Simulation summary

| Compound | Symmetry | Functional | Result |
|---|---|---|---|
| monoclinic copper zinc tin sulfide | Pm, #6 | r2SCAN meta-GGA | rigidity modulus 24 GPa; tensile modulus 66 GPa |
| hexagonal Ru3B2 | P63/mmc, #194 | r2SCAN meta-GGA | calculated band gap 0.00 eV |